{"compound": "bare Cu(111) slab", "system": "reaction [C5H4N]* + HfI4 → I* + [C5H4N]HfI3* at a full inhibitor layer of pyridine (bound by pyridine → C5H4N* + ½ H2; 4.7 per nm²), A = 1.48 nm², P = 10 Pa", "method": "transition-state theory on r2SCAN+rVV10", "remark": "not checked against measurements; a higher saddle may lie on the way; from a constrained structure, not a true saddle; with estimated vibrations", "log10 of the pre-exponential factor for the reaction from the adsorbed state in s⁻¹ at 250 °C": 12.7, "log10 of the forward rate constant from the adsorbed state (s⁻¹) at 250 °C": -10.5}
{"compound": "InAs:Se (F-43m, N_Se = 6.6×10²⁰ cm⁻³, 3.7% of As sites)", "system": "neutral dopant superlattice, r2SCAN+rVV10 cell parameters of the undoped host", "method": "r2SCAN", "remark": "the same calculation in HSE06 missed its lab check", "relative SOC correction to m_opt for the undoped host with rigid bands at the same electron concentration n [%]": 0.0}
{"compound": "O-deficient, Er-doped monoclinic HfO2 (P21/c), 12.5% of cation sites holding Er and 3.12% of O sites empty for charge neutrality", "system": "σ = 0, single SQS configuration, Hf28Er4O62", "method": "HSE06", "remark": "not checked against measurements", "average high-frequency dielectric constant ε∞": 4.16}
{"compound": "gas-phase reaction Al(OtBu)3 → Al(OtBu)2 + OtBu", "method": "PBE0-D3(BJ)", "remark": "not checked against measurements", "bond dissociation enthalpy, ΔH_298 [kJ/mol]": 463.8, "ΔS_rxn at 298 K and 1 bar [J/(mol K)]": 214}
{"compound": "amorphous InGaZnO_x (In/Ga/Zn molar ratio 1/1/2)", "system": "Zn atom (bonded to 4 O; 3.95 Å from the defect) at interstitial H (charge +1; as a hydroxyl; nearest metals Zn at 2.3 Å, In at 2.6 Å, In at 2.8 Å, Ga at 2.8 Å and Zn at 3.3 Å)", "method": "r2SCAN", "remark": "such values missed their lab check; a learned potential made the glass", "⁶⁷Zn C_Q [MHz]": 20.7, "electric-field-gradient (EFG) asymmetry η": 0.59}
{"compound": "TaSi2", "space_group": "P6222, hexagonal", "method": "PBEsol on rescaled r2SCAN geometries", "remark": "not checked against measurements", "bulk ballistic conductance per unit area along [10-10] at 300 K [×10¹⁵ S/m²]": 0.359}
{"compound": "gaseous MoF5(NHtBu)", "method": "PBE0-D3(BJ)", "shortest Mo-F bond in the coordination sphere of the central atom [Å]": 1.829, "r_max(Mo–F), central atom to ligand [Å]": 1.844, "d_Mo-N (central atom-ligand bond) [Å]": 1.912, "intrinsic atomic orbital (IAO) charge of the central Mo atom [e]": 2.19, "Bader partial charge on the Mo centre [e]": 3.10}
{"compound": "SrAlSi", "space_group": "P-6m2, hexagonal", "system": "structure optimized with r2SCAN", "method": "LAK + Boltzmann transport with a constant relaxation time", "remark": "the same calculation in r2SCAN missed its lab check on Hall coefficients for a constant mean free path; the mean Hall coefficient's sign depends on the scattering that is assumed", "ordinary Hall coefficient R0 at 295 K in a weak field parallel to a (negative for electron-like carriers) [×10⁻¹⁰ m³/C]": 1.74, "weak-field ordinary Hall constant at 295 K for a c-axis field (positive if hole-like) [×10⁻¹⁰ m³/C]": -0.126, "direction-averaged ordinary low-field Hall coefficient RH at 295 K (negative for electrons) [×10⁻¹⁰ m³/C]": 1.12}
{"compound": "O at the Σ3 (112)[1-10] symmetric tilt grain boundary in fcc Rh", "system": "interstitial, 5.65 solute atoms per nm²", "method": "r2SCAN + Landauer transport", "remark": "this method missed its lab check on pure metals' clean boundaries; the solute changed the boundary's structure; the functionals differ widely on the added resistance; may not be converged", "increase in resistance-area product over the clean boundary [fΩ m²]": 0.075, "specific resistance [fΩ m²]": 0.442, "mean probability of electron backscattering at the interface [%]": 50.6, "areal Landauer conductance [×10¹⁵ S/m²]": 1.145}
{"compound": "Heusler LiRhGa2", "system": "structure optimized with r2SCAN", "method": "r2SCAN + Boltzmann transport with a constant mean free path", "remark": "not checked against measurements", "transverse orbital magnetoresistance Δρ/ρ at Bλ = 100 T nm (averaged over three axes) [%]": 0.44, "transverse orbital magnetoresistance Δρ/ρ at Bλ = 1000 T nm (averaged over three axes) [%]": 15, "longitudinal orbital MR (three-axis average, field × mean free path = 100 T nm) [%]": 0.27, "longitudinal orbital MR (three-axis average, field × mean free path = 1000 T nm) [%]": 10}
{"compound": "bulk crystalline LaF3", "space_group": "P-3c1", "system": "etch reaction LaF3(s) + 3 H2(g) → LaH3(g) + 3 HF(g)", "method": "HSE06-D3(BJ)//r2SCAN+rVV10", "remark": "only r2SCAN+rVV10 has a lab check's verdict", "total reaction energy per atom removed [eV]": 11.53}
{"compound": "Langmuir–Hinshelwood step acac(a) + CH3CH2OH(a) → Hacac(a) + CH3CH2O(a) over Mo(110)", "system": "Hacac: acetylacetone (enol), acac: acetylacetonate", "method": "RPBE//rev-vdW-DF2", "remark": "a lower minimum lies just before the saddle", "activation energy relative to the separately adsorbed reactants [eV]": 0.39}
{"compound": "clean monoclinic WO3(001)", "system": "ordered monolayer of the thiol C18H38S (R-SH → RS* + H*, R = octadecyl, H* on a surface anion), 1.84 × 10¹⁴ molecules/cm², 1 per cell", "method": "r2SCAN+rVV10 on rev-vdW-DF2 geometries", "remark": "not checked against measurements; protons moved, so the layer isn't quite the equation's product", "SAM formation energy per molecule vs the unfunctionalized surface and gas-phase precursor (negative if exothermic) [eV]": -2.39}
{"compound": "freestanding ZrO2 membrane with (110) faces and 16 cation layers, derived from the monoclinic P21/c polymorph", "system": "clean surface", "method": "r2SCAN+rVV10", "remark": "not checked against measurements; the k-mesh can miss a band edge", "χ (bulk CBM, two-surface average) [eV]": 1.98}
{"compound": "Ta3N5", "space_group": "Cmcm, orthorhombic", "system": "Cr incorporated on the Ta sublattice, Wyckoff position 8f, coordinated by 6 N at 2.09 Å on average", "method": "HSE06", "remark": "less sure for a partly filled d or f shell; this method missed its lab check", "transition level ε(+1/0) measured from the VBM [eV]": 0.37, "transition level ε(+1/0) measured down from the CBM [eV]": 1.90, "transition level ε(0/−1) measured from the VBM [eV]": 0.69, "transition level ε(0/−1) measured down from the CBM [eV]": 1.58, "transition level ε(−1/−2) measured from the VBM [eV]": 1.00, "transition level ε(−1/−2) measured down from the CBM [eV]": 1.27}
{"compound": "TiN(111), with a full layer of O in the places of the next N, and H on one O in three", "system": "reaction O-H* + Hf(NMe2)4 → O-Hf(NMe2)3* + HNMe2 (with further changes of bonds; Hf(NMe2)4 = tetrakis(dimethylamido)hafnium), 0.93 nm² cell", "method": "rev-vdW-DF2//r2SCAN+rVV10", "remark": "not checked against measurements; other bonds change too", "energy of the separated products relative to the separated reactants [eV]": -2.91}
{"compound": "gas-phase dissociation Mo(acac) → Mo + acac", "system": "acac: acetylacetonato", "method": "PBE0-D3(BJ)//ωB97X-D3(BJ)", "remark": "not checked against measurements; a ground state's spin is unsure", "bond dissociation energy at 0 K [eV]": 3.02}
{"compound": "Sc2Rh5GaB2", "space_group": "P4/mbm", "system": "r2SCAN structure", "method": "LAK + Boltzmann transport with a constant relaxation time", "remark": "the same calculation in r2SCAN missed its lab check on Hall coefficients for a constant mean free path; so anisotropic that a polycrystal's value can lie far from the mean", "ordinary Hall coefficient R0 at 295 K in a weak field parallel to a (negative for electron-like carriers) [×10⁻¹⁰ m³/C]": 6.14, "weak-field ordinary Hall constant at 295 K for a c-axis field (positive if hole-like) [×10⁻¹⁰ m³/C]": 15.6, "direction-averaged ordinary low-field Hall coefficient RH at 295 K (negative for electrons) [×10⁻¹⁰ m³/C]": 9.30}
{"compound": "thermal ALD of MoSi2 on Si-terminated tetragonal MoSi2(112) from MoOCl4, then SiH3N(CH3)2", "system": "doses: 10 Pa for 2 s then 100 Pa for 10 s, with 5 s purges", "method": "a mean-field microkinetic model on RPBE//rev-vdW-DF2 (worse than guessing on published processes)", "remark": "this model missed its lab check; some by-products' volatility is assumed; saturation is unsure, as dense layers rebuild the surface; etching, with solid SiO2 favoured; that may be false, as this functional puts deposition too far uphill; etching may be this functional's error", "net Mo GPC at 200 °C [atoms/nm²]": -0.60, "net Si GPC at 200 °C [atoms/nm²]": -1.2}
{"compound": "amorphous indium-gallium oxide (1:1 In:Ga)", "system": "O atom (bonded to 2 In and 2 Ga; 3.35 Å from the defect) at interstitial H (charge -1; as a hydroxyl; nearest metals Ga at 2.6 Å, In at 2.6 Å, In at 2.6 Å, In at 2.7 Å and In at 3.2 Å)", "method": "LAK on r2SCAN geometries", "remark": "such values missed their lab check; a learned potential made the glass; it may ionize in a larger cell; metals trap two of the electrons, and in HSE06 such forms are almost never as stable as charge +1", "NQCC C_Q for ¹⁷O [MHz]": -2.40}
{"compound": "adsorbate-free Si(001)-(2×1) with one Ge atom immediately below the reaction site", "system": "reaction GeH4(g) → GeH3* + H* (dissociative adsorption) at the two atoms of one dimer (bare Si and bare Si), 2.36 nm² surface cell", "method": "transition-state theory on r2SCAN+rVV10", "remark": "this method missed its lab check on barriers", "log10 of the rate coefficient in s⁻¹ for crossing the barrier out of the adsorbed state at 800 °C": 10.7, "log10 of the rate coefficient in s⁻¹ for crossing the barrier out of the adsorbed state at 1000 °C": 10.9}
{"compound": "transition state of the gas-phase reaction HfCpCl3 + cyclo[OSiH2OSiH2] → Hf(OSiH2OSiH2(cyclo[CHCHCHCHCH]))Cl3", "system": "singlet path; second reactant: a molecular model of a siloxane ring of two Si; surface modeled: silica", "method": "ωB97X-D3(BJ)", "distance between the Hf and C atoms of the bond being broken [Å]": 2.49, "Mayer bond order (MBO) of the Hf–C bond being broken": 0.84, "distance between the Si and O atoms of the bond being broken [Å]": 1.88, "Mayer bond order (MBO) of the Si–O bond being broken": 0.60, "r(Hf–O) for the bond being formed [Å]": 2.07, "Mayer bond order of the forming Hf-O bond": 0.61}
{"compound": "Al3Sc", "space_group": "Pm-3m, cubic", "system": "Ti diffusion via vacancies, Al-site substitutional–vacancy pair, vacancy also on the Al site", "method": "PBEsol on r2SCAN geometries", "remark": "the same calculation in r2SCAN missed its lab check; an upper bound", "Q at fixed vacancy concentration [eV]": 1.14}
{"compound": "an adatom of B on free-standing monolayer 2H-WSe2", "method": "rev-vdW-DF2", "remark": "the same atoms are lower as another defect; not checked against measurements", "binding energy of the free neutral atom to the sheet (positive if bound) [eV]": 2.15}